Calculated properties

Within HSE06 ΔSCF on r2SCAN+rVV10 geometries, a C atom (bonded to H and 2 C; one of 3 alike) of intact adsorbed pyridine on bare Cu2O(111) surface (areal coverage of 0.81 per square nanometer) (remark: not checked against measurements; another termination may be more stable; the surface is metastable, as it has a lower form; includes a rearrangement of the slab; less sure, as electrons probably drifted into a level that the hole pulls down) is found to have a C 1s core-level shift relative to C bonded to H and 2 C in gas-phase pyridine, averaged over 3 such atoms of 0.13 eV. Within HSE06 ΔSCF on r2SCAN+rVV10 geometries, a C atom (bonded to 3 H and C; one of 2 alike) of intact adsorbed acetylacetone (enol) on fluorinated monoclinic HfO2(-111), with 18.3 F per nm² (coverage 0.76 per nm²) (remark: not checked against measurements; the surface is metastable, as it has a lower form; a bond of the surface opens) is found to have a ΔBE(C 1s) relative to the C bonded to 3 H and C in gaseous acacH, average of 2 such atoms of 1.34 eV. A C atom (in a molecule with no bond to the surface; bonded to 2 H and 2 C; 1.5 Å above the adsorbate-free surface's top heavy atom) of intact adsorbed Ru(EtCp)2 on a-Si3N4 surface at coverages of 4.3 nm⁻² for NH2 and 4.3 nm⁻² for NH (areal coverage of 0.86 per square nanometer) was studied in PBEsol ΔSCF on r2SCAN+rVV10 geometries (remark: not checked against measurements; one small patch, and a learned potential made the glass; the surface is metastable, as it has a lower form), where its core-level C 1s binding-energy shift (relative to C bonded to 2 H and 2 C in gaseous Ru(EtCp)2) equals -1.50 eV. Within RPBE ΔSCF on r2SCAN+rVV10 geometries, a C atom (bonded to O and Mo, and to 2 Cu of the surface; one of 2 alike) of intact adsorbed Mo(CO)6 on bare Cu(100) (coverage 0.99 per nm²) (remark: not checked against measurements; at best metastable, as a reacted form is lower) is found to have a C 1s core-level shift (work function of the adsorbate-free surface added) with respect to C bound to O and Mo in gaseous molybdenum hexacarbonyl of -3.37 eV. Within r2SCAN ΔSCF on r2SCAN+rVV10 geometries, a C atom (bonded to H, 2 C and Ru, and to Ru of the surface) of intact adsorbed (2,4-dimethylpentadienyl)(ethylcyclopentadienyl)ruthenium on bare RuAl(110) surface (areal coverage of 1.00 per square nanometer) (remark: not checked against measurements; partly dissociated, with a bond stretched by over 18%) is found to have a core-level C 1s binding-energy shift (relative to C bonded to H, 2 C and Ru in gaseous Ru(EtCp)(dmpd), 1.42, 1.43 and 2.20 Å from its heavy neighbours, after adding the adsorbate-free surface's work function) of -0.21 eV, an initial-state part of the C 1s shift (relative to C bonded to H, 2 C and Ru in gaseous Ru(EtCp)(dmpd), 1.42, 1.43 and 2.20 Å from its heavy neighbours, after adding the adsorbate-free surface's work function) of 2.12 eV and a final-state (screening) part of the C 1s shift (relative to C bonded to H, 2 C and Ru in gaseous Ru(EtCp)(dmpd), 1.42, 1.43 and 2.20 Å from its heavy neighbours, after adding the adsorbate-free surface's work function) of -2.33 eV. A C atom (in C5H9O2; bonded to 3 H and C; one of 3 alike) of reacted tBuCOOH (split into C5H9O2 (on Zr) and H (on O)) on hydroxylated monoclinic ZrO2(-111), with 4.5 bridging OH per nm² (coverage 0.75 per nm²) was studied in r2SCAN ΔSCF on r2SCAN+rVV10 geometries (remark: not checked against measurements; other products may be lower), where its core-level C 1s binding-energy shift (relative to C bonded to 3 H and C in gaseous tBuCOOH, a mean over 3 such atoms) equals -0.83 eV, its initial-state part of the C 1s shift (relative to C bonded to 3 H and C in gaseous tBuCOOH, a mean over 3 such atoms) equals 0.03 eV and its final-state (screening) part of the C 1s shift (relative to C bonded to 3 H and C in gaseous tBuCOOH, a mean over 3 such atoms) equals -0.86 eV. Within r2SCAN ΔSCF on r2SCAN+rVV10 geometries, a C atom (in C14H20HfO; bonded to 3 C, and to Mo of the surface) of reacted Hf(MeCp)2Me(OMe) (rearranged) on bare Mo(110) (coverage 0.65 per nm²) (remark: not checked against measurements; other products may be lower) is found to have a core-level C 1s binding-energy shift (relative to C bonded to 3 C and Hf in gaseous Hf(MeCp)2Me(OMe), after adding the adsorbate-free surface's work function) of -1.43 eV, an initial-state part of the C 1s shift (relative to C bonded to 3 C and Hf in gaseous Hf(MeCp)2Me(OMe), after adding the adsorbate-free surface's work function) of 1.29 eV and a final-state (screening) part of the C 1s shift (relative to C bonded to 3 C and Hf in gaseous Hf(MeCp)2Me(OMe), after adding the adsorbate-free surface's work function) of -2.72 eV. A C atom (bonded to 1 H at 1.10 Å and 3 Si at 1.86 to 1.87 Å; bonded to the added H; 1.0 Å into the 4H-SiC from the interface at the Si face (0001) of 4H-SiC) at a Si vacancy with added 2 H (charge 0; 3.0 Å into the 4H-SiC from the interface at the Si face (0001) of 4H-SiC) in a stack of 4H-SiC with SiO2 films on its polar faces was studied in r2SCAN ΔSCF on HSE06 geometries (remark: atoms' shifts narrowly missed their lab check; one small model of the interface), where its C 1s BE shift (reference: mean peak position inside defect-free 4H-SiC) equals 0.37 eV. A C atom (in C2H9N2Si; bonded to 3 H and N; one of 2 alike) of the adsorbed product of the step O-SiH(NMe2)2* + NH3 → O-SiH(NH2)(NMe2)* + HNMe2 (earlier: SiH(NMe2)3 binds at O-H and loses NMe2 as HNMe2) on (101)-oriented α-cristobalite SiO2 with a single-silanol surface concentration of 4.9 × 10¹⁴ cm⁻² (areal coverage of 0.61 per square nanometer) was studied in HSE06 ΔSCF on r2SCAN+rVV10 geometries (remark: not checked against measurements; the product may have lower forms), where its C 1s core-level shift (CLS) referenced to C with 3 H and one N as bonded neighbors in the free tris(dimethylamino)silane (3DMAS) molecule equals 0.02 eV. A C atom (in a molecule with no bond to the surface; bonded to H and 2 C; one of 5 alike) of intact adsorbed PhSH on α-Al2O3 (0001) (hydroxylated, bridging OH: 15.3 nm⁻²) (areal coverage of 0.73 per square nanometer) was studied in HSE06 ΔSCF on r2SCAN+rVV10 geometries (remark: not checked against measurements), where its core-level C 1s binding-energy shift (relative to C bonded to H and 2 C in gaseous PhSH, a mean over 5 such atoms) equals -0.87 eV. A C atom (bonded to H and 2 C, and to 2 Ru of the surface; one of 2 alike) of intact adsorbed (2,4-dimethylpentadienyl)(ethylcyclopentadienyl)ruthenium on bare Ru(0001) (coverage 0.99 per nm²) was studied in r2SCAN ΔSCF on r2SCAN+rVV10 geometries (remark: not checked against measurements; partly dissociated, with a bond stretched by over 18%), where its core-level C 1s binding-energy shift (relative to C bonded to H, 2 C and Ru in gaseous Ru(EtCp)(dmpd), a mean over 2 such atoms, after adding the adsorbate-free surface's work function) equals -0.12 eV, its initial-state part of the C 1s shift (relative to C bonded to H, 2 C and Ru in gaseous Ru(EtCp)(dmpd), a mean over 2 such atoms, after adding the adsorbate-free surface's work function) equals 2.43 eV and its final-state (screening) part of the C 1s shift (relative to C bonded to H, 2 C and Ru in gaseous Ru(EtCp)(dmpd), a mean over 2 such atoms, after adding the adsorbate-free surface's work function) equals -2.55 eV. Within PBEsol ΔSCF on r2SCAN+rVV10 geometries, a C atom (bonded to 3 H and N; one of 4 alike) of intact adsorbed SiMe2(NMe2)2 on bare NiAl(110) (coverage 1.08 per nm²) (remark: not checked against measurements; the hole is probably overscreened in this small cell) is found to have an EB(C 1s) + Φ(adsorbate-free surface) − EB(C 1s, C bonded to 3 H and N in SiMe2(NMe2)2 gas) of -0.16 eV. Within RPBE ΔSCF on r2SCAN+rVV10 geometries, a C atom (in C9H24HfN3; bonded to 3 H and N; one of 3 alike) of the adsorbed product of the step Hf(NEtMe)4 → Hf(NEtMe)3* + NEtMe* on bare TiN(100) surface (areal coverage of 0.86 per square nanometer) (remark: not checked against measurements; the product may have lower forms; the hole is probably overscreened in this small cell) is found to have a core-level C 1s binding-energy shift (relative to C bonded to 3 H and N in gaseous Hf(NEtMe)4, a mean over 4 such atoms, after adding the adsorbate-free surface's work function) of -1.48 eV. Within RPBE ΔSCF on r2SCAN+rVV10 geometries, a C atom (bonded to 3 H and C; 3.4 Å above the adsorbate-free surface's top heavy atom) of intact adsorbed AlEt3 on bare Co(0001) surface (areal coverage of 1.19 per square nanometer) (remark: not checked against measurements; partly dissociated, with a bond stretched by over 18%; at best metastable, as a reacted form is lower) is found to have a core-level C 1s binding-energy shift (relative to C bonded to 3 H and C in gaseous AlEt3, after adding the adsorbate-free surface's work function) of -1.00 eV. A C atom (in C6H16HfN2; bonded to 3 H and C; one of 2 alike) of the adsorbed product of the step O-H* + O-Hf(NEtMe)3* → (O)2Hf(NEtMe)2* + HNEtMe (earlier: Hf(NEtMe)4 binds at O-H and loses NEtMe as HNEtMe) on OH-terminated amorphous Ta2O5 (4.7 OH nm⁻²) (areal coverage of 0.79 per square nanometer) was studied in PBEsol ΔSCF on r2SCAN+rVV10 geometries (remark: not checked against measurements; one small patch, and a learned potential made the glass; the surface is metastable, as it has a lower form; the product may have lower forms), where its C 1s XPS chemical shift with respect to C bonded to 3 H and one C in gaseous tetrakis(ethylmethylamido)hafnium equals -0.71 eV. Within HSE06 ΔSCF on r2SCAN geometries, B on C's site next to vanadium (V, which isn't a vacancy) on Si's site in 4H-SiC (P63mc) (4H polytype, charge 0, on the C site with 4 Si at 1.89 Å and the Si site with 4 C at 1.88 to 1.89 Å, atom: C with 3 Si at 1.88 to 1.89 Å and 1 V at 1.94 Å, 1.9 Å from the defect) (remark: such values missed their lab check) is found to have a C 1s BE shift referenced to the same crystallographic site in the pristine host of -0.16 eV and a C 1s XPS chemical shift vs. the mean of all carbon sites in the defect-free crystal of -0.19 eV. A C atom (bonded to O and 2 C) of intact adsorbed hexafluoroacetylacetone (enol) on bare In0.5Ga0.5As(110) surface (areal coverage of 0.69 per square nanometer) was studied in HSE06 ΔSCF on r2SCAN+rVV10 geometries (remark: not checked against measurements; the alloy is an ordered stand-in; less sure, as electrons probably drifted into a level that the hole pulls down), where its C 1s binding energy shift relative to C bonded to O and 2 C in gas-phase Hhfac (heavy-atom neighbors at 1.23, 1.43 and 1.54 Å) equals -3.64 eV. A C atom (in C2H6N; bonded to 3 H and N; C-N 1.46 Å) of the adsorbed product of the step Ti(NMe2)4 → Ti(NMe2)3* + NMe2* on bare AlN(10-10) surface (areal coverage of 1.08 per square nanometer) was studied in r2SCAN ΔSCF on r2SCAN+rVV10 geometries (remark: not checked against measurements; the product may have lower forms), where its carbon 1s core-level binding-energy shift relative to C bonded to 3 H and N in gaseous Ti[N(CH3)2]4, mean of 8 atoms of this kind equals -0.89 eV, its initial-state part of the C 1s shift (relative to C bonded to 3 H and N in gaseous Ti(NMe2)4, a mean over 8 such atoms) equals 0.25 eV and its final-state (screening) part of the C 1s shift (relative to C bonded to 3 H and N in gaseous Ti(NMe2)4, a mean over 8 such atoms) equals -1.14 eV. A C atom (bonded to 3 H and N; one of 3 alike) of gaseous trihydrido(trimethylamine)aluminium (AlH3(NMe3)) (molecule in vacuo) was studied in all-electron r2SCAN ΔSCF on r2SCAN+rVV10 geometries (remark: its lab check passed, but lacked some of these elements), where its C 1s core-level shift with respect to C bound to 4 H atoms in gaseous CH4 equals 1.29 eV. Within HSE06 ΔSCF on r2SCAN+rVV10 geometries, a C atom (in C8H24N4Ta; bonded to 3 H and N; one of 8 alike) of the adsorbed product of the step Ge-H* + Ta(NMe2)5 → Ge-Ta(NMe2)4* + HNMe2 on germanium (100) surface in the 2×1 reconstruction with one hydrogen atom bonded to each dimer atom (areal coverage of 0.78 per square nanometer) (remark: not checked against measurements; the product may have lower forms) is found to have a ΔEb C 1s relative to C bonded to 3 H and N in PDMAT vapor of 0.22 eV. Within HSE06 ΔSCF on r2SCAN+rVV10 geometries, a C atom (in C6H18HfN3; bonded to 3 H and N; C-N 1.45 Å; one of 5 alike) of the adsorbed product of the step O-H* + Hf(NMe2)4 → O-Hf(NMe2)3* + HNMe2 on OH-terminated amorphous InGaZnO4 (6.9 OH nm⁻²) (areal coverage of 0.86 per square nanometer) (remark: not checked against measurements; one small patch, and a learned potential made the glass; the surface is metastable, as it has a lower form; the product may have lower forms) is found to have a core-level C 1s binding-energy shift relative to C bonded to 3 H and N in gaseous Hf(NMe2)4, a mean over 8 such atoms of -0.88 eV. A C atom (in CH3; bonded to 3 H, and to 3 Rh of the surface) of reacted AlMe2(OiPr) (split into C4H10AlO (on Rh) and CH3 (on Rh)) on bare Rh(111) surface (areal coverage of 1.01 per square nanometer) was studied in PBEsol ΔSCF on r2SCAN+rVV10 geometries (remark: not checked against measurements; other products may be lower), where its C 1s core-level shift vs. C bonded to 3 H and Al in gaseous AlMe2(OiPr) (adsorbate-free surface work function added) equals -0.18 eV. Within RPBE ΔSCF on r2SCAN+rVV10 geometries, a C atom (bonded to H, 2 C and Pt; one of 3 alike) of intact adsorbed Pt(MeCp)Me3 on clean Si-Co-Si trilayer-terminated CoSi2(111) (areal coverage of 0.91 per square nanometer) (remark: not checked against measurements) is found to have a core-level C 1s binding-energy shift (relative to C bonded to H, 2 C and Pt in gaseous Pt(MeCp)Me3, a mean over 3 such atoms, after adding the adsorbate-free surface's work function) of -0.35 eV. A C atom (in C4H10AlO; bonded to 3 H and C; one of 2 alike) of reacted AlMe2(OiPr) (split into C4H10AlO (on Ga and N) and CH3 (on Ga)) on bare GaN(10-10) surface (areal coverage of 1.01 per square nanometer) was studied in PBEsol ΔSCF on r2SCAN+rVV10 geometries (remark: not checked against measurements; other products may be lower), where its C 1s core-level shift (CLS) referenced to the C atom with 3 H and one C as neighbors in an isolated AlMe2(OiPr) molecule equals -0.60 eV.